Simulation summary

ordered BaAcO2I0.5Br0.5 in Amm2, #38 was studied in r²SCAN, where its average bond length from Br to its 22 closest atoms equals 4.128 Å.